Within HSE06 ΔSCF on r2SCAN+rVV10 geometries, a C atom (bonded to 3 H and C; one of 3 alike) of intact adsorbed (3-aminopropyl)triethoxysilane on SiO2 (amorphous, 4.1 surface F per nm²) (coverage = 0.69/nm2) (remark: its lab check passed, but had no case like this; one small patch, and a learned potential made the glass; the surface is metastable, as it has a lower form) is found to have a C 1s core ionization energy (relative to the vacuum level of the surface with no adsorbate, calibrated using one experimental peak) of 290.97 eV. Within PBEsol ΔSCF on r2SCAN+rVV10 geometries, a C atom (in C12H33HfN4; bonded to 2 H, N and C; one of 4 alike) of reacted Hf(NEtMe)4 (turned into C12H33HfN4 (with H from the slab, on Hf and O)) on hydroxylated monoclinic HfO2(-111), with 2.3 terminal OH, 2.3 bridging OH and 2.3 H2O per nm² (coverage 0.76 per nm²) (remark: its lab check passed, but had no case like this; other products may be lower) is found to have a C 1s core ionization energy (relative to the vacuum level of the surface with no adsorbate, calibrated using one experimental peak) of 290.48 eV. Within HSE06 ΔSCF on r2SCAN+rVV10 geometries, a C atom (bonded to H and 2 C; one of 3 alike) of intact adsorbed pyridine on hydroxylated anatase TiO2(001), with 4.7 terminal OH per nm² (coverage 0.78 per nm²) (remark: the real surface's full reconstruction is left out) is found to have a C 1s core ionization energy (relative to the vacuum level of the surface with no adsorbate, calibrated using one experimental peak) of 290.72 eV. A C atom (bonded to 3 H and C; one of 2 alike) of intact adsorbed AlMe2(OiPr) on Al2O3 (amorphous, 7.2 surface F per nm²) (coverage = 0.90/nm2) was studied in PBEsol ΔSCF on r2SCAN+rVV10 geometries (remark: its lab check passed, but had no case like this; one small patch, and a learned potential made the glass; the surface is metastable, as it has a lower form; a bond of the surface opens), where its C 1s core ionization energy (relative to the vacuum level of the surface with no adsorbate, calibrated using one experimental peak) equals 290.60 eV. Within r2SCAN ΔSCF on r2SCAN+rVV10 geometries, a C atom (in a molecule with no bond to the surface; bonded to O and 3 C; C-O 1.43 Å, C-C 1.52 to 1.53 Å; one of 3 alike) of intact adsorbed Hf(OtBu)4 on β-Si3N4(0001) surface with 6.0 NH2 and 6.0 NH groups per nm² (coverage = 0.67/nm2) (remark: its lab check passed, but had no case like this) is found to have a C 1s core ionization energy (relative to the vacuum level of the surface with no adsorbate, calibrated using one experimental peak) of 291.08 eV.